Al-terminated Al3Ti(110) with an adlayer of CH3CH(CH3)O, 1.4 nm² cell; r²SCAN+rVV10//rev-vdW-DF2 (remark: not checked against measurements; the surface itself rearranges; at best metastable in rev-vdW-DF2; may be far too high, as forms that rebuild the surface were set aside); integral formation energy per adsorbate at 7.1 nm⁻² coverage, vs. CH4(g), H2O(g) and H2(g): 1.93 eV
adlayer of Cp on Si-terminated tetragonal MoSi2(112), 1.65 nm² cell; r²SCAN+rVV10//rev-vdW-DF2 (remark: not checked against measurements; the surface itself rearranges); average formation energy per adsorbate with respect to CH4 and H2 gases, 5.4 adsorbates/nm²: 6.52 eV
an adlayer of hfac on Ir(111), 1.61 nm² cell, hfac: hexafluoroacetylacetonate; rev-vdW-DF2 (remark: not checked against measurements; a forced packing, past saturation); ΔEf per adsorbate at θ = 3.7 nm⁻² (ref. H2O(g), CH4(g), HF(g), H2(g)): 9.80 eV
PtSi(011) (axes b < a < c), Si-terminated, with an atomic O adlayer, 1.58 nm² cell; optB88-vdW//rev-vdW-DF2 (remark: not checked against measurements; the surface itself rearranges; lies above a mixture of thinner and denser layers in rev-vdW-DF2; may be far too high, as forms that rebuild the surface were set aside); average formation energy per adsorbate at a coverage of 10.1 nm⁻², relative to gas-phase O2: -2.94 eV
atomic F adlayer on Si-terminated Mo5Si3(110), 1.01 nm² cell; RPBE//rev-vdW-DF2 (remark: not checked against measurements); average formation energy per adsorbate at a coverage of 1.0 nm⁻², relative to gas-phase F2: -3.63 eV; average formation energy per adsorbate at a coverage of 4.0 nm⁻², relative to gas-phase F2: -3.56 eV; average formation energy per adsorbate at a coverage of 6.0 nm⁻², relative to gas-phase F2: -3.51 eV; average formation energy per adsorbate at a coverage of 8.0 nm⁻², relative to gas-phase F2: -3.44 eV; average formation energy per adsorbate at a coverage of 9.9 nm⁻², relative to gas-phase F2: -3.40 eV; average formation energy per adsorbate at a coverage of 11.9 nm⁻², relative to gas-phase F2: -3.34 eV
an adlayer of MeCp on Pt(111), 1.29 nm² cell; r²SCAN+rVV10//rev-vdW-DF2 (remark: not checked against measurements; a forced packing, past saturation); average formation energy per adsorbate with respect to CH4 and H2 gases, 3.9 adsorbates/nm²: 6.24 eV
CN(ads) on Al3Sc(111), mixed Al–Sc termination, 1.16 nm² cell; r²SCAN+rVV10//rev-vdW-DF2 (remark: not checked against measurements; the surface itself rearranges; at best metastable in rev-vdW-DF2; may be far too high, as forms that rebuild the surface were set aside); integral formation energy per adsorbate at 10.3 nm⁻² coverage, vs. CH4(g), NH3(g) and H2(g): 2.63 eV
atomic I adlayer on Si-terminated Mo3Si(110), 1.35 nm² cell; optB88-vdW//rev-vdW-DF2 (remark: not checked against measurements); average formation energy per adsorbate at a coverage of 7.4 nm⁻², relative to gas-phase I2: -1.28 eV
an adlayer of atomic Cl on Si-terminated C49-TiSi2(021) (axes a < c < b), 1.36 nm² cell; RPBE//rev-vdW-DF2 (remark: not checked against measurements; the surface itself rearranges); average formation energy per adsorbate at a coverage of 8.8 nm⁻², relative to gas-phase Cl2: -1.64 eV
N adatom layer on NiAl(110) terminated by both Al and Ni atoms, 0.94 nm² cell; optB88-vdW//rev-vdW-DF2 (remark: not checked against measurements; the surface itself rearranges); average formation energy per adsorbate at a coverage of 6.4 nm⁻², relative to gas-phase N2: -0.30 eV; average formation energy per adsorbate at a coverage of 10.7 nm⁻², relative to gas-phase N2: -0.27 eV
an adlayer of CH3C on Co/Si-terminated CoSi(100), 1.17 nm² cell; rev-vdW-DF2 (remark: not checked against measurements; the surface itself rearranges); average formation energy per adsorbate with respect to CH4 and H2 gases, 8.5 adsorbates/nm²: 2.39 eV; average formation energy per adsorbate with respect to CH4 and H2 gases, 10.2 adsorbates/nm²: 2.60 eV
CH3C(ads) on NiSi(111), mixed Ni–Si termination, 1.16 nm² cell; optB88-vdW//rev-vdW-DF2 (remark: not checked against measurements); average formation energy per adsorbate with respect to CH4 and H2 gases, 0.9 adsorbates/nm²: 1.54 eV; average formation energy per adsorbate with respect to CH4 and H2 gases, 3.5 adsorbates/nm²: 1.67 eV; average formation energy per adsorbate with respect to CH4 and H2 gases, 5.2 adsorbates/nm²: 1.69 eV